Relaxed structures from a DFT study of F on O's site next to La on Zr's site in HfZrO4 (Pc); polar orthorhombic phase, Hf and Zr in alternate (001) planes, on the O site with 2 Hf and 1 Zr at a mean 2.11 Å

They can include metastable forms, forms that only their symmetry keeps from distorting, and reference structures, such as a clean host or a free molecule. Many lattices were held, and may come from another functional. Learned potentials proposed many of the starting structures, and made any amorphous part.

A supercell with the defect (1 F, 24 Hf, 1 La, 95 O and 23 Zr atoms, charge +1, net moment 1 μB), relaxed in HSE06:
144
Lattice="-5.2731 -10.1022 5.0861 -5.25 5.0511 -10.1482 5.2808 -5.0511 -10.1641" pbc="T T T"
La 0.002 -1.282 -17.806
O -1.334 -4.811 -16.491
O -1.425 0.127 -16.423
F -0.738 -2.256 -15.663
Hf -2.427 -6.214 -15.233
Hf 0.295 -4.028 -15.159
Hf -2.543 -1.123 -15.15
O -3.797 -5.221 -13.968
O -1.161 -4.884 -13.95
O -3.838 -0.154 -13.938
O -1.188 0.182 -13.942
O -4.531 -2.858 -13.451
O -4.552 -7.912 -13.419
O -1.905 -7.216 -13.441
O 0.734 -2.891 -13.429
O -1.94 -2.149 -13.364
Zr -2.745 -8.874 -12.665
Zr -0.14 -6.259 -12.65
Zr -5.406 -6.233 -12.673
Zr -2.767 -3.866 -12.676
Zr 2.52 -3.852 -12.657
Zr -0.129 -1.186 -12.686
Zr -2.759 1.217 -12.66
O -1.358 -9.912 -11.415
O -4.043 -5.202 -11.409
O 1.237 -5.23 -11.403
O -1.395 -4.863 -11.402
O 3.878 -4.893 -11.441
O -4.02 -0.217 -11.416
O -1.384 0.188 -11.394
O -3.924 -10.176 -11.318
O -3.359 -7.83 -10.88
O -5.986 -7.252 -10.866
O -0.725 -7.249 -10.873
O -3.339 -2.855 -10.862
O 1.928 -2.855 -10.868
O -5.988 -2.198 -10.886
O -0.699 -2.196 -10.855
O -3.362 2.202 -10.873
Hf -5.129 1.113 -10.278
Hf 0.189 -8.932 -10.16
Hf 2.803 -6.221 -10.156
Hf -2.398 -1.204 -10.171
Hf -2.44 -11.248 -10.149
Hf -5.071 -8.902 -10.116
Hf -2.451 -6.202 -10.133
Hf -5.082 -3.865 -10.142
Hf 0.2 -3.888 -10.136
O 3.989 -4.778 -8.956
O -1.209 -9.93 -8.9
O 1.416 -5.262 -8.873
O -3.831 -5.212 -8.883
O -6.455 -4.864 -8.887
O -1.195 -4.856 -8.879
O -6.476 0.127 -8.937
O -1.169 0.178 -8.873
O -3.835 -10.297 -8.847
O -3.823 -0.186 -8.844
O -1.918 -12.293 -8.37
O 3.262 -7.32 -8.43
O -4.513 1.709 -8.375
O 0.664 -7.96 -8.34
O -4.552 -7.918 -8.337
O -7.186 -7.216 -8.332
O -1.938 -7.217 -8.337
O 0.726 -2.887 -8.348
O -4.547 -2.841 -8.346
O -7.187 -2.18 -8.339
O -1.923 -2.158 -8.347
Zr -0.157 -11.29 -7.613
Zr -2.778 -8.92 -7.593
Zr 2.45 -8.946 -7.643
Zr -5.406 -6.221 -7.613
Zr -0.157 -6.243 -7.607
Zr -8.053 -3.86 -7.605
Zr -2.774 -3.862 -7.604
Zr 2.512 -3.888 -7.608
Zr -5.431 -1.178 -7.598
Zr -0.109 -1.206 -7.615
Zr -2.637 1.158 -7.545
O -4.034 -10.29 -6.313
O 1.238 -10.283 -6.342
O -1.398 -9.922 -6.337
O -9.296 -5.223 -6.333
O -4.038 -5.237 -6.338
O 1.204 -5.228 -6.315
O -1.411 -4.874 -6.338
O -6.656 -4.844 -6.339
O -3.955 -0.241 -6.298
O -1.36 0.15 -6.298
O -3.476 2.268 -5.877
O -0.729 -12.3 -5.812
O -3.348 -7.913 -5.789
O 1.953 -7.885 -5.812
O -0.711 -7.25 -5.787
O -5.982 -7.245 -5.797
O -3.331 -2.888 -5.774
O 1.913 -2.86 -5.781
O -8.615 -2.822 -5.81
O -5.972 -2.17 -5.789
O -0.713 -2.213 -5.809
Hf 0.187 -13.956 -5.072
Hf -2.442 -11.276 -5.055
Hf -5.071 -8.923 -5.07
Hf 0.196 -8.927 -5.081
Hf -7.688 -6.206 -5.101
Hf -2.449 -6.226 -5.079
Hf -5.079 -3.876 -5.076
Hf 0.174 -3.868 -5.066
Hf -2.414 -1.226 -5.053
O -8.991 -5.119 -3.87
O -3.825 -10.279 -3.803
O -1.182 -9.918 -3.818
O -3.829 -5.236 -3.819
O -6.423 -4.887 -3.811
O -1.202 -4.887 -3.825
O -3.805 -0.198 -3.786
O -1.189 0.168 -3.808
O -4.585 -7.927 -3.264
O -7.274 -7.21 -3.266
O -1.94 -7.238 -3.272
O -4.565 -2.869 -3.279
O -1.912 -2.197 -3.258
O -1.944 -12.253 -3.238
O 0.696 -2.88 -3.246
Zr -0.177 -6.265 -2.553
Zr -2.812 -3.874 -2.551
Zr -2.789 -8.925 -2.526
Zr -5.422 -6.234 -2.533
Zr -0.141 -1.171 -2.528
O -4.037 -10.296 -1.251
O -1.417 -9.914 -1.256
O -4.044 -5.254 -1.261
O -1.425 -4.877 -1.292
O -6.06 -7.302 -0.761
O -3.382 -2.854 -0.751
O -3.375 -7.917 -0.717
O -0.705 -2.186 -0.668
Hf -2.458 -11.28 0.001
Hf -5.081 -8.935 0.019
Hf -2.469 -6.239 -0.001
O -3.839 -10.286 1.268
O -3.866 -5.256 1.253
O -4.575 -7.922 1.802
